Calculated properties

compound  space group  system  functional  remark  defect formation energy [eV]
Rb2Li2SeS  P2_1/m, #11  neutral Se interstitial, pure-element reservoirs, 24-atom supercell  PET-MAD-S 1.6 (machine-learned potential)  -  0.96
SnSi3Ge4  R3m  neutral Ge vacancy (site 2 of 4), 32-atom cell, from the pure elements  DFT (PBEsol)  -  2.91
cubic Laves phase MgZn2  -  neutral Zn-on-Mg antisite defect, Mg-rich environment, 24 atoms per supercell  r2SCAN meta-GGA  -  0.98
monoclinic Ga2Se3  -  neutral Se vacancy defect (site 2 of 3), Ga-rich environment, 30 atoms per supercell  AM05  doubtful: it includes the strain energy of another functional's geometry  0.33